Computed values

formula; system; method; remark; quadrupole coupling C_Q of ¹⁷O [MHz]; field-gradient asymmetry η
low-density amorphous InGaZnO4 (4.75 g/cm³); "O atom (bonded to 1 In and 2 Zn; 3.65 Å from the defect) at interstitial H (charge -1; as H on metal; nearest metals In at 1.8 Å, Ga at 2.8 Å, In at 3.1 Å, In at 3.1 Å and Zn at 3.2 Å)"; r2SCAN; "such values missed their lab check; a learned potential made the glass; usually not the lowest form at this charge"; 5.65; 0.51
amorphous multicomponent oxide with In, Ga and Zn cations in a mole ratio of 3:1:2; O atom (bonded to 2 In and 1 Zn at 1.98 to 2.21 Å), defect-free, quenched sample 1; r2SCAN; "such values missed their lab check; a learned potential made the glass"; 3.75; 0.58